DFT results

[PBE] GeCSi6(010) [Cm], 9.3 Å thin film: surface energy per unit area = 1.24 J/m²
[PBEsol] hexagonal cadmium sulphide(11-20), 4.1 Å thin film: surface energy per unit area = 0.35 J/m²
[PET-OMAD-S (machine-learned potential)] ruthenium metal (Ru), (0001) surface, 6.4 Å thin film: surface energy per unit area = 2.88 J/m²
[PBE] ZrTiSi2 [Pmn21], (100) surface, 5.6 Å film: surface energy per unit area = 1.82 J/m²
[MACE-MPA-0 (machine-learned potential)] MgCdZn2O4(11-20) [P3m1], 6.7 Å thin film: surface energy per unit area = 0.82 J/m²
[MACE-MPA-0 (machine-learned potential)] Sn5Sb(010) [Cm], 12.1 Å thin film: surface energy per unit area = 0.32 J/m²
[PBEsol] aluminium niobate (AlNbO4) [Cmmm], (100) surface, 9.5 Å thin film (remark: doubtful: it includes the strain energy of another functional's geometry): surface energy per unit area = 2.37 J/m²
[PBEsol] W2MoGeSi5 [Cm], (010) surface, 6.8 Å film: surface energy per unit area = 2.39 J/m²